Crystal  Space group  System  Theory  Result
Ti2Ag  I4/mmm  (101) surface, 11.4 Å film  GGA-PBE  mean distance to the nearest neighbour 2.782 Å; distance between the film's outermost nuclei 10.07 Å; shortest distance between two atoms 2.656 Å
CrPCl  P3m1  sheet, 4 layers  rev-vdW-DF2  mean distance to the nearest neighbour 2.354 Å; height between the outermost atoms 19.23 Å; mean spacing of the layers 5.536 Å
BaFe2P2O8  P-1  (100) surface, 12.1 Å film  GGA-PBE  mean distance to the nearest neighbour 1.718 Å; distance between the film's outermost nuclei 11.30 Å; shortest distance between two atoms 1.523 Å
yttrium niobate (YNbO₄)  P2₁, monoclinic  (100) surface, film thickness 10.2 Å  GGA-PBEsol  mean distance to the nearest neighbour 1.987 Å; distance between the film's outermost nuclei 9.596 Å; shortest distance between two atoms 1.818 Å
chalcopyrite copper aluminum ditelluride(110) surface  -  film thickness 8.5 Å  GGA-PBEsol  mean distance to the nearest neighbour 2.537 Å; distance between the film's outermost nuclei 7.153 Å; shortest distance between two atoms 2.488 Å
YbGePI  R3m, rhombohedral  2D form, 2L  rev-vdW-DF2  mean distance to the nearest neighbour 2.766 Å; height between the outermost atoms 12.98 Å; mean spacing of the layers 8.011 Å
Cu3Au-type PtNi₃(111) surface  -  film thickness 4.2 Å  GGA-PBE  mean distance to the nearest neighbour 2.515 Å; distance between the film's outermost nuclei 2.123 Å; shortest distance between two atoms 2.494 Å
SrAlGe  P-6m2  (11-20) surface, 12.9 Å film  r²SCAN  mean distance to the nearest neighbour 2.782 Å; distance between the film's outermost nuclei 11.34 Å; shortest distance between two atoms 2.446 Å
KYF2I2  R3m  sheet, 3 layers  PBE+D3(BJ)  mean distance to the nearest neighbour 2.637 Å; height between the outermost atoms 29.62 Å; mean spacing of the layers 10.81 Å
ordered In₀.₅Ga₀.₅N(112̄0) surface  P3m1, trigonal  film thickness 10.0 Å  LDA  mean distance to the nearest neighbour 1.941 Å; distance between the film's outermost nuclei 8.655 Å; shortest distance between two atoms 1.831 Å
calcium oxide (CaO)  -  thin film exposing the (001) face, ca. 14 Å thick, outermost calcium exchanged for magnesium  GGA-PBEsol  mean distance to the nearest neighbour 2.234 Å; height between the outermost atoms 11.65 Å; distance from a replaced site to the nearest atom of the rest of the film 2.088 Å
C14 CaMg₂(101̄0) surface  -  film thickness 5.4 Å  GGA-PBEsol  mean distance to the nearest neighbour 3.171 Å; distance between the film's outermost nuclei 3.781 Å; shortest distance between two atoms 2.993 Å
Hf₂N₂O(101) surface  I4/mmm, tetragonal  film thickness 11.2 Å  r²SCAN  mean distance to the nearest neighbour 2.000 Å; distance between the film's outermost nuclei 9.306 Å; shortest distance between two atoms 1.935 Å
Sc₂Al  -  thin film exposing the (101̄0) face, ca. 13 Å thick, outermost scandium exchanged for magnesium  GGA-PBEsol  mean distance to the nearest neighbour 2.854 Å; height between the outermost atoms 11.55 Å; distance from a replaced site to the nearest atom of the rest of the film 2.924 Å
CaCdS₂O₈(010) surface  Amm2, orthorhombic  film thickness 3.5 Å  GGA-PBEsol  mean distance to the nearest neighbour 1.627 Å; distance between the film's outermost nuclei 2.396 Å; shortest distance between two atoms 1.472 Å
CdHgZnTe3  Imm2  (010) surface, 6.9 Å film  GGA-PBE  mean distance to the nearest neighbour 2.740 Å; distance between the film's outermost nuclei 5.025 Å; shortest distance between two atoms 2.634 Å
gallium nitride (GaN)  -  thin film exposing the (001) face, ca. 8 Å thick, outermost gallium exchanged for titanium  GGA-PBEsol  mean distance to the nearest neighbour 2.105 Å; height between the outermost atoms 6.501 Å; distance from a replaced site to the nearest atom of the rest of the film 2.098 Å
IrGe  Pnma  (010) surface, 7.1 Å film  r²SCAN  mean distance to the nearest neighbour 2.416 Å; distance between the film's outermost nuclei 5.402 Å; shortest distance between two atoms 2.402 Å
HfCoNiSi₂(100) surface  I4̄m2, tetragonal  film thickness 5.5 Å  GGA-PBEsol  mean distance to the nearest neighbour 2.310 Å; distance between the film's outermost nuclei 4.153 Å; shortest distance between two atoms 2.162 Å
In2AlAs2Sb  P3m1  (11-20) surface, 4.3 Å film  GGA-PBEsol  mean distance to the nearest neighbour 2.544 Å; distance between the film's outermost nuclei 2.853 Å; shortest distance between two atoms 2.436 Å
ordered TiSi₀.₅Ge₀.₅  -  thin film exposing the (100) face, thickness: approx. 7 Å, indexing: ordered cell, substitution: Nb for outermost Ti  GGA-PBEsol  mean distance to the nearest neighbour 2.481 Å; height between the outermost atoms 5.948 Å; distance from a replaced site to the nearest atom of the rest of the film 2.480 Å
CsMn2P2  I4/mmm  (101) surface, 3.6 Å film  GGA-PBEsol  mean distance to the nearest neighbour 2.456 Å; distance between the film's outermost nuclei 2.406 Å; shortest distance between two atoms 2.202 Å
LiC₁₂  P6/mmm, hexagonal  2D form, 1 monolayer  PBE+D3(BJ)  mean distance to the nearest neighbour 1.500 Å; height between the outermost atoms 3.708 Å; lattice constant a 4.289 Å
Al4PAs2Sb  -  (11-20) film, about 8 Å thick (on the ordered crystal's own axes), with N for the outermost Sb  GGA-PBE  mean distance to the nearest neighbour 2.303 Å; height between the outermost atoms 6.506 Å; distance from a replaced site to the nearest atom of the rest of the film 1.849 Å
Al2PAs  R3m  (11-20) surface, 9.9 Å film  GGA-PBE  mean distance to the nearest neighbour 2.383 Å; distance between the film's outermost nuclei 8.552 Å; shortest distance between two atoms 2.330 Å
GeBi₂Te₄  R3̄m, rhombohedral  2D form, 2L  rVV10  mean distance to the nearest neighbour 3.086 Å; height between the outermost atoms 25.18 Å; mean spacing of the layers 14.01 Å
HgP₄(010) surface  P2₁/c, monoclinic  film thickness 7.8 Å  r²SCAN  mean distance to the nearest neighbour 2.266 Å; distance between the film's outermost nuclei 6.957 Å; shortest distance between two atoms 2.153 Å
ordered CdS₀.₅Se₀.₅(112̄0) surface  R3m, rhombohedral  film thickness 8.6 Å  GGA-PBE  mean distance to the nearest neighbour 2.538 Å; distance between the film's outermost nuclei 7.041 Å; shortest distance between two atoms 2.490 Å
AgAl₃  -  thin film exposing the (100) face, roughly 10 Å in thickness, a {111} face of the cubic parent, outermost aluminum substituted with tin  GGA-PBE  mean distance to the nearest neighbour 2.843 Å; height between the outermost atoms 10.83 Å; distance from a replaced site to the nearest atom of the rest of the film 2.908 Å
wurtzite cadmium telluride(101̄0) surface  P6₃mc, hexagonal  film thickness 4.0 Å  GGA-PBEsol  mean distance to the nearest neighbour 2.738 Å; distance between the film's outermost nuclei 2.064 Å; shortest distance between two atoms 2.738 Å
CoCuSn2  P-3m1  (10-10) surface, 6.9 Å film  GGA-PBEsol  mean distance to the nearest neighbour 2.496 Å; distance between the film's outermost nuclei 5.311 Å; shortest distance between two atoms 2.482 Å
ordered Cd₀.₈Hg₀.₂Te(100) surface  Imm2, orthorhombic  film thickness 7.0 Å  GGA-PBE  mean distance to the nearest neighbour 2.824 Å; distance between the film's outermost nuclei 5.135 Å; shortest distance between two atoms 2.808 Å